Formula & Space group & System & Method & Remark & Result \\
\hline
MnRhAsO & P4/nmm & N-on-O substitution, site fraction 1/8 & PBEsol & - & substitution energy 2.18 eV \\
RbTl₂F₇(100) slab & Cmmm & 10.3 Å slab & r2SCAN & - & ionization energy 9.01 eV \\
TbPo & Fm-3m & (110) surface, 9.0 Å film & PBEsol & - & specific surface energy 0.69 J/m2 \\
pyrite-type MgO₂(110) slab & - & 5.1 Å slab & r2SCAN & - & specific surface energy 2.04 J/m2 \\
TlCuSe & P4/nmm & - & HSE12s & - & computed lowest direct band-gap energy E_dir 1.409 eV \\
Fe₂CoNi₄ & R3m & - & r2SCAN & - & formation energy per atom 0.00 eV atom⁻¹ \\
TiCoNiCu(110) slab & P4mm & 8.4 Å slab & PBEsol & - & specific surface energy 2.08 J/m2 \\
Ti₅Te₄ & I4/m & Co-on-Ti substitution (7-fold site), site fraction 1/15 & r2SCAN & - & a 10.25 Å; c-axis length 3.783 Å; average bond length at the dopant site (7 nearest neighbors) 2.630 Å; lattice volume change on a per-atom basis 1.840 % \\
HfCo₄Ge₆(001) slab & I4̄2m & 8.5 Å slab & r2SCAN & - & average nearest-neighbor distance 2.343 Å; separation of the film's two opposite outermost atomic planes 8.084 Å; minimum nearest-neighbour distance 2.264 Å \\
Ge₁₀Si₅C & Pm & In-on-Ge substitution (site 3 of 10), site fraction 1/20 & r2SCAN & - & DOS near E_F (about ±0.4 eV) 0.107 states/eV per atom \\
C15 TaCo2 & Fd-3m & V substituting for Co, 1 in 16 & r2SCAN & - & substitution energy -0.22 eV \\
Sc₄TiN₅ & I4/mmm & neutral missing Sc atom (site 2 of 2), 50-atom simulation cell, with respect to the elemental phases & PET-OMat-S (machine-learned potential) & - & ΔE_f 5.33 eV \\
PtAu₃ & Pmm2 & Zn-on-Pt substitution, site fraction 1/8 & vdW-DF-cx & - & DOS near E_F (about ±0.4 eV) 0.406 states/eV per atom \\
ScNi₂P₂ & P3̄m1 & - & HSE06 & - & DOS near E_F (about ±0.4 eV) 0.537 states/eV per atom \\
TaRuCoZn & F4̄3m & Fe-on-Ru substitution, site fraction 1/8 & r2SCAN & - & a 5.991 Å; average bond length at the dopant site (8 nearest neighbors) 2.548 Å; lattice volume change on a per-atom basis -0.953 % \\
Sc₃Sb₂S(112̄0) slab & P3̄m1 & 3.9 Å slab & HSE06 & doubtful: it includes the strain energy of another functional's geometry & specific surface energy 0.85 J/m2 \\